[transition-state theory on HSE06-D3(BJ)//r2SCAN+rVV10] amorphous SiO2 with 4.1 OH per nm², reaction O-H* + O-GeH3* → (O)2GeH2* + H2 (later ligand exchange; following O-H* + Ge2H6 → O-GeH3* + GeH4; the grafted Ge is bonded to one O of the surface; GeH3 = germyl), 1.45 nm² cell (remark: r2SCAN+rVV10 missed its lab check on barriers; may be largely strain; one patch of a glass that a learned potential made): log10 of the rate constant of crossing the barrier in s⁻¹ (100 °C) = -15.5, log10 of the rate constant of crossing the barrier in s⁻¹ (200 °C) = -9.8, log10 of the rate constant of crossing the barrier in s⁻¹ (300 °C) = -6.1, log10 of the rate constant of crossing the barrier in s⁻¹ (400 °C) = -3.5